First-principles data

Compound; Space group; Functional; Compression modulus [GPa]
intermetallic MgScCu2; Fm-3m, No. 225; SevenNet-l3i5 (machine-learned potential); 97